crystal; space group; system; experiment; method; remark; result
orthorhombic ordered Zr0.25Ti0.75N; Cmmm; oxygen-on-nitrogen substitution (next to 5 Ti and 1 Zr), 1 out of 16; -; PBE; -; substitution energy -1.73 eV
MgSn2GeO4; -; 2D form; -; SCAN; doubtful: the cell and its end members may not have kept one structure; energy of mixing from MgSn3O4 and MgGe3O4 as such sheets 6.558 meV/atom
monoclinic SrCaZr2Al8; Cm; neutral aluminum self-interstitial, supercell of 36 atoms; -; PBEsol; -; density of states within about 0.4 eV of the Fermi level 0.426 states/eV per atom
rhombohedral GaP; R-3m; neutral antisite gallium on the phosphorus sublattice, supercell of 28 atoms; -; LDA; -; "net spin moment of the cell 0.001 μB; largest spin moment on one atom 0.000 μB"
RuO2; P42/mnm; (001) surface, 4.6 Å film; RuO2 (tetragonal, P42/mnm): work function 5.2 eV; r2SCAN; -; work function 4.47 eV
tetragonal Al3Sn; I4/mmm; neutral aluminum vacancy (site 2 of 2), supercell of 32 atoms; -; PBE+D3(BJ); doubtful; density of states within about 0.4 eV of the Fermi level 0.486 states/eV per atom
trigonal LuF3; P-3m1; -; -; HSE06; -; calculated band gap 9.40 eV
rhombohedral Mn3Fe4; R-3m; -; -; optB86b-vdW; -; "density of states within about 0.2 eV of the Fermi level 1.157 states/eV per atom; spin polarisation near the Fermi level 40.83 %; largest spin moment on one atom 1.955 μB"
monoclinic Sn4S5Te2Se; Cm; -; -; r2SCAN; -; "density 4.987 g/cm³; mean distance to the nearest neighbour 2.656 Å; lattice constant a 13.29 Å; lattice constant b 7.632 Å; lattice constant c 7.843 Å; β of the conventional cell 125.8 °"
rhombohedral ordered CdS0.6Se0.4 (11-20); R3m; 4.3 Å slab; -; PBE; -; electron affinity 3.90 eV
trigonal CSi3 (11-20); P3m1; 6.8 Å slab; -; PBEsol; -; surface energy 0.79 J/m2
monoclinic TaNbAsP (010); Pc; 14.3 Å slab; -; r2SCAN; -; "mean distance to the nearest neighbour 2.521 Å; distance between the film's outermost nuclei 13.66 Å; shortest distance between two atoms 2.373 Å"